r2SCAN ΔSCF on r2SCAN+rVV10 geometries gives a surface Mg atom (bonded to 5 O, and to N of the adsorbate; 0.1 Å above the adsorbate-free surface's top heavy atom; Mg-O 2.03 to 2.31 Å, Mg-adsorbate N 2.45 Å) beside intact adsorbed W(NtBu)2(NMe2)2 on pristine MgO (100) facet (surface coverage 0.57 nm⁻²) (remark: its lab check passed, but had no case like this) a binding energy offset of the magnesium 2p3/2 photoemission peak from the substrate's own peak of 0.63 eV, a ΔBE_initial(Mg 2p3/2) vs. substrate peak of 0.61 eV and a Mg 2p3/2 core-level shift from the substrate line (final-state part only) of 0.02 eV.

HSE06 on r2SCAN geometries predicts that a Zn atom (bonded to 4 O at 1.88 to 2.03 Å) in amorphous InGaZnO_x (In/Ga/Zn molar ratio 2/1/2) (pristine, quenched model 7) (remark: such values missed their lab check; a learned potential made the glass) has a ⁶⁷Zn quadrupolar coupling constant C_Q of 18.8 MHz.

r2SCAN+rVV10 predicts that a 3-atom niobium cluster adsorbed on the α-cristobalite SiO2(101) surface bearing 2.4 trimethylsiloxy and 2.4 OH groups per nm² (remark: this method missed its lab check; reactions weren't searched for, so a lower one may exist) has an energy of the surface-bond-breaking configuration relative to the lowest-energy intact configuration of -3.18 eV.

harmonic transition-state theory on optB88-vdW//rev-vdW-DF2 predicts that COOH* → CO2* + H* on Al/Ru-terminated RuAl(110) (remark: the same calculation in rev-vdW-DF2 missed its lab check on barriers) has a log₁₀ of the forward rate constant kf (s⁻¹) at 200 °C of 4.7, a log₁₀ of the forward rate constant kf (s⁻¹) at 300 °C of 6.2, a log₁₀ of the forward rate constant kf (s⁻¹) at 400 °C of 7.3 and a log10 of the reverse reaction rate per site in s⁻¹ at unit coverages and 300 °C of 2.2.

PBEsol ΔSCF on r2SCAN+rVV10 geometries predicts that an F atom (bonded to Al of the surface; F-surface Al 1.66 Å) of the adsorbed product of the step WF5* → WF4* + F* (earlier: WF6 dissociates at its bond to F) on bare α-Al2O3(0001) (coverage 0.73 per nm²) (remark: not checked against measurements; the product may have lower forms) has a F 1s binding energy shift relative to F bonded to W in gas-phase WF6 of -4.76 eV.

LC-ωPBE-D3(BJ)/SMD//B3LYP-D4 with no outer waters and a literature proton hydration energy gives the aqueous equilibrium [Fe(C2H7O7P2)(H2O)5]⁺ ⇌ [Fe(C2H6O7P2)(H2O)4] + H2O + H⁺ (ligand, in any protonation state: 1-hydroxyethane-1,1-diphosphonate) (remark: the same calculation in ωB97M-V/SMD missed its lab check; the method's mean absolute error on like measurements is 4.1 log units) an acid dissociation constant (pKa) at 25 °C of -2.1.

PBEsol on HSE06 geometries predicts that a W dopant on a Hf site complexed with an Al dopant on a Hf site in ordered Hf0.5Zr0.5O2 in Pc, monoclinic (polar orthorhombic phase, Hf and Zr in alternate (001) planes, charge -1, spin 1, about C1 symmetry, nucleus: Al with 6 O at 1.89 to 2.13 Å, part of the defect, 3.72 Å from the atom with the most spin) has a quadrupole coupling constant CQ(²⁷Al) of 2.37 MHz and a spin-up minus spin-down electron count in the atom's Voronoi cell of 0.004 electrons.

ωB97M-V//ωB97X-D3(BJ) predicts that the gas-phase dissociative ionization e⁻ + RuH(iPr-amd)(CO)2 → RuH(iPr-amd)(CO)⁺ + CO + 2 e⁻ (iPr-amd: N,N'-diisopropylacetamidinato) (remark: not checked against measurements) has a thermodynamic threshold energy at 0 K of 8.70 eV.

detailed balance with unit sticking on RPBE//rev-vdW-DF2 gives CH2C(OH)CHCO on Rh(100) (remark: the same calculation in rev-vdW-DF2 missed its lab check on binding energies) a log10 of the thermal desorption rate constant k_des in s⁻¹ at 200 °C of 2.3, a log10 of the thermal desorption rate constant k_des in s⁻¹ at 300 °C of 5.4 and a log10 of the thermal desorption rate constant k_des in s⁻¹ at 400 °C of 7.5.

ωB97M-V//r2SCAN+rVV10 predicts that the ligand transfer F* + Hhfac → hfac* + HF, which hands hfac to a top Si atom (originally bonded to 3 N and 1 F) on β-Si3N4(0001) at a coverage of 6.0 F nm⁻² plus 6.0 NH nm⁻² (in-plane supercell area: 1.50 nm2) (remark: not checked against measurements; the product has a lower form) has a reaction energy from the separated reactants to the separated products of 0.80 eV and a product desorption energy of 0.52 eV.

DD-PBE0 on HSE06 geometries gives an In dopant on a Zr site in monoclinic zirconia (charge 0, spin 1/2, about C1 symmetry, nucleus: Zr with 7 O at 2.06 to 2.28 Å, 2.13 Å from the atom with the most spin) (remark: a lower, rearranged state exists; the isotropic part lacks core polarization) a Zr-91 spin-dipolar hyperfine constant A_dip (A∥ = A_iso + 2A_dip) of 0.45 MHz.

DD-PBE0 on HSE06 geometries predicts that a Zn dopant on a Ti site in tetragonal strontium titanate (charge -1, spin 1/2, about C1 symmetry, nucleus: O with 1 Ti at 1.82 Å, 1 Zn at 2.05 Å and 4 Sr at 2.68 to 2.84 Å, 2.93 Å from the atom with the most spin, mean of 2 alike) (remark: this charge is never the stable one; some of the distortion may be the host's own) has a ¹⁷O isotropic hyperfine coupling constant of -2.94 MHz, an A_dip(¹⁷O) (A∥ = A_iso + 2A_dip) of -2.09 MHz, a nuclear quadrupole coupling constant of ¹⁷O of -1.10 MHz and a spin-up minus spin-down electron count in the atom's Voronoi cell of 0.011 electrons.

RPBE//rev-vdW-DF2 predicts that the reaction HfCp2Cl* → HfCpCl* + (Cp)* on Si-terminated HfSi(210) (axes b < c < a) (remark: this method puts whole depositions too far uphill) has a reaction energy E_rxn, non-interacting separate adsorbates of -0.75 eV.

HSE06 on r2SCAN+rVV10 geometries gives an antiparallel bilayer of WGe2N4 in AbBcBbA BaAcAaB stacking (bottom-up stacking notation, uppercase anions) (remark: not checked against measurements) a theoretical band-gap energy of 1.65 eV.

rev-vdW-DF2 on r2SCAN+rVV10 geometries predicts that one Ir adatom on free-standing monolayer h-BN with a tetravacancy (one N and its three neighbours removed) whose 6 rim atoms each hold one H (remark: the same calculation in r2SCAN+rVV10 missed its lab check) has a saddle-point energy for passing through, measured from the free-atom limit of -1.18 eV and an energy relative to an adatom on the pristine sheet at the transition state for passing through of -0.18 eV.

DFT (r2SCAN) gives a Ga atom (bonded to 4 O; to 5 O without the defect; 2.42 Å from the defect) at an O vacancy (charge +2; the missing O was bonded to 2 Ga and 2 Zn; nearest metals Ga at 2.2 Å, Ga at 2.4 Å, Zn at 2.5 Å, Zn at 2.8 Å and Ga at 3.4 Å) in amorphous GaZnO_x (Ga/Zn = 5/1) (remark: not checked against measurements; a learned potential made the glass; without the cell's charged background, about 0.2 eV higher per unit of positive charge; with the core hole its sign may differ) an initial-state contribution to the Ga 1s binding energy shift from the average over Ga atoms in the defect-free film of -0.05 eV and an initial-state ΔBE(Ga 1s) vs. the same atom without the defect of 0.36 eV.

ωB97M-V//r2SCAN+rVV10 predicts that the reaction AsH3(g) + CH3* → AsH2* + CH4(g) (exchange with a surface group; the molecule's H atom bonds to the surface group's C atom, and the rest of the molecule stays on the surface) at a surface Al atom on otherwise adsorbate-free AlSb(110) surface (neighbouring Sb site occupied by H, cell area 1.61 nm²) (remark: not checked against measurements) has a precursor-state adsorption energy before reaction (negative = bound) of -0.91 eV, a reaction energy from separated reactants to separated products of -0.75 eV, an energy of reaction from isolated reactants to adsorbed products, before any product desorbs of -1.04 eV and a desorption energy of the gaseous product of 0.29 eV.

optB88-vdW//rev-vdW-DF2 predicts that atomic Ru adsorbed on Ru/Si-terminated CsCl-type RuSi(110) precovered with 14.4 Ru per nm² (periodic surface cell of 0.97 square nanometres) (remark: the same calculation in rev-vdW-DF2 missed its lab check on clean surfaces; the surface itself rearranges; the program warned about an electronic state) has a ΔE_form vs. Ru(s) of -0.16 eV and an E_ads − E_ads(clean surface), positive if weaker of -1.93 eV.

detailed balance with unit sticking on rev-vdW-DF2 gives [Al(N(CH3)2)2(Me-amd)] adsorbed on a (110)-oriented RhAl substrate with a mixed Al/Rh terminating layer (Me-amd: N,N'-dimethylacetamidinate) (remark: this method missed its lab check on binding energies) a log10 of the thermal desorption rate constant k_des in s⁻¹ at 300 °C of 1.1.

harmonic transition-state theory on rev-vdW-DF2 predicts that the surface reaction TiCl4(ads) + H(ads) → TiCl3(ads) + HCl(ads) on Si/Ti-terminated Ti5Si3(0001) (remark: this method missed its lab check on barriers; the program warned about an electronic state; a much lower path may exist; the path's real top is probably higher; only an estimate, as no saddle converged) has a base-10 logarithm of the per-site forward rate constant in s⁻¹ at 200 °C and unit coverages of -12.8, a base-10 logarithm of the per-site forward rate constant in s⁻¹ at 300 °C and unit coverages of -8.1, a base-10 logarithm of the per-site forward rate constant in s⁻¹ at 400 °C and unit coverages of -4.8 and a log10 of the reverse reaction rate per site in s⁻¹ at unit coverages and 300 °C of 2.7.

binary-encounter-Bethe (BEB) theory on G0W0 levels//ωB97X-D3(BJ) gives gaseous Rh(Me-amd) (name: (N,N'-dimethylacetamidinato)rhodium) (remark: not checked against measurements; a ground state's spin is unsure) a Maxwellian electron-impact ionization rate coefficient at Te = 2 eV of 2.9e-15 m³/s, a Maxwellian electron-impact ionization rate coefficient at Te = 3 eV of 1.3e-14 m³/s, a Maxwellian electron-impact ionization rate coefficient at Te = 5 eV of 5.7e-14 m³/s and a Maxwellian electron-impact ionization rate coefficient at Te = 10 eV of 2.2e-13 m³/s.

transition-state theory on PBEsol with r2SCAN+rVV10's prefactor gives a single Zr atom adsorbed at a close-packed step of Pt(100) (remark: the same calculation in r2SCAN+rVV10 missed its lab check on barriers; the adatom is metastable, as it's lower once it enters or rearranges the surface) an interlayer mass-transport rate per path, hopping mechanism, downward, at 25 °C of 3.2e-18 s⁻¹, an interlayer mass-transport rate per path, hopping mechanism, downward, at 100 °C of 3.3e-12 s⁻¹, an interlayer mass-transport rate per path, hopping mechanism, downward, at 250 °C of 2.4e-05 s⁻¹ and an interlayer mass-transport rate per path, hopping mechanism, downward, at 400 °C of 0.15 s⁻¹.

PBE0-D3(BJ) on r2SCAN+rVV10 geometries predicts that one N2 molecule in amorphous MgSiO3 (at one cell's bottleneck, centred 1.22 Å from the nearest atom of the undisturbed glass, closest contact N to Mg 2.15 Å) (remark: not checked against measurements; a learned potential made the glass; bonds of the glass change; counted from a lower form of the glass) has an energy barrier for permeation from the gas phase to the highest saddle point on the most favourable path through the glass of 3.13 eV and an Ea for diffusion (highest transition state on the easiest route through the glass vs. the most stable site) of 3.36 eV.

r2SCAN ΔSCF on HSE06 geometries gives a Si atom (bonded to 3 Si at 2.35 to 2.41 Å; 2.2 Å from the defect's centre; 7.3 Å into the Si0.75Ge0.25 from the Si0.75Ge0.25/SiO2 interface at the channel's lower face) at a Si vacancy (charge -1; spin moment 1 μB; 7.3 Å into the Si0.75Ge0.25 from the Si0.75Ge0.25/SiO2 interface at the channel's upper face) in a stack of HfO2/SiO2/Si0.75Ge0.25(001) (channel strained to Si) (remark: atoms' shifts narrowly missed their lab check; one small model of the interface; the alloy is an ordered stand-in; the mean of any spin-split line; includes a move of the unpaired electrons, which photoemission may not show; the frozen core made Si's shifts 12% too large in test molecules) a Si 2p core-level shift relative to the mean binding energy inside defect-free Si0.75Ge0.25 of -0.86 eV.

DD-PBE0 on HSE06 geometries gives Zr on Al's site next to interstitial H in wurtzite AlN in P63mc (charge -1, spin 1/2, about Cs symmetry, nucleus: H with 2 Al at 1.77 to 1.78 Å and 1 Zr at 1.85 Å, part of the defect, 1.85 Å from the atom with the most spin) an isotropic ¹H HFCC a_iso of -19.1 MHz, an axial component b of the ¹H hyperfine tensor (with A∥ = a + 2b) of -5.68 MHz and a spin-up minus spin-down electron count in the atom's Voronoi cell of 0.069 electrons.

DFT (r2SCAN) gives an In atom (bonded to 4 O; 3.57 Å from the defect) at interstitial H (charge +1; as a hydroxyl; nearest metals Ga at 2.4 Å, Ga at 2.5 Å, Ga at 3.2 Å, Ga at 3.2 Å and In at 3.5 Å) in amorphous InGaZnO_x (In/Ga/Zn molar ratio 2/3/1) (remark: not checked against measurements; a learned potential made the glass; includes a lasting rearrangement of the glass; without the cell's charged background, about 0.2 eV higher per unit of positive charge; with the core hole its sign may differ) an initial-state contribution to the In 1s binding energy shift from the average over In atoms in the defect-free film of 0.34 eV and an initial-state ΔBE(In 1s) vs. the same atom without the defect of 0.16 eV.

rev-vdW-DF2 with HSE06 band edges gives a K dopant on a Mg site in ordered Mg0.25Zn0.75Se in P-43m, cubic (ordered compound, μi set to the pure elements) (remark: not converged with the cell's size; not checked against measurements) an energy of defect formation with the Fermi level at the gap centre of 2.51 eV and a preferred defect charge q with the electron chemical potential at mid-gap of -1 e.

RPBE//r2SCAN+rVV10 gives the ligand transfer F* + SiI(CH3)3 → I* + SiF(CH3)3, which hands I to a top Li atom (originally bonded to 5 F) on LiF(100) (1.18 nm² cell) (remark: not checked against measurements) an adsorption energy of the unreacted molecule (negative = exothermic) of 0.30 eV, an energy of reaction from the isolated reactants to the adsorbed products, without desorption of 0.95 eV and a ΔE_rxn (separated reactants → separated products, lowest-energy surface configuration found) of 0.17 eV.

ωB97M-V//r2SCAN+rVV10 predicts that CF2 on bare Ge(111)-(2×2) featuring adatoms and rest atoms (coverage 0.60 per nm², reacted: its C on 2 Ge, inserted into a surface bond, and in the surface 1 Ge-Ge bond opened) (remark: the same calculation in r2SCAN+rVV10 missed its lab check; other products may be lower) has an energy change on reactive adsorption of the gas-phase molecule (negative if exothermic) of -2.25 eV.

harmonic transition-state theory on optB88-vdW//rev-vdW-DF2 gives CHOH* → COH* + H* on D0₂₃-ZrAl3(110), Al-terminated (remark: the same calculation in rev-vdW-DF2 missed its lab check on barriers) a log₁₀ of the forward rate constant kf (s⁻¹) at 200 °C of 1.9, a log₁₀ of the forward rate constant kf (s⁻¹) at 300 °C of 3.8, a log₁₀ of the forward rate constant kf (s⁻¹) at 400 °C of 5.1 and a log10 of the reverse reaction rate per site in s⁻¹ at unit coverages and 300 °C of 7.6.

r2SCAN on HSE06 geometries predicts that C on B's site next to C on B's site in BN in F-43m (charge +1, spin 1/2, about Cs symmetry, nucleus: N with 1 C at 1.45 Å and 3 B at 1.57 to 1.60 Å, 1.45 Å from the atom with the most spin) (remark: in a test radical the isotropic part was over 25% off the all-electron value) has an isotropic hyperfine parameter A_iso of ¹⁴N of -4.31 MHz and an axial part b of the ¹⁴N hyperfine interaction (A∥ = a_iso + 2b) of 1.28 MHz.

DFT (r2SCAN) gives an O atom (bonded to 2 Ga and 1 Zn at 1.79 to 1.94 Å) in amorphous GaZnO_x (Ga/Zn = 2/1) (pristine, quenched model 8) (remark: such values missed their lab check; a learned potential made the glass) a ¹⁷O C_Q of 5.10 MHz and an electric-field-gradient (EFG) asymmetry η of 0.45.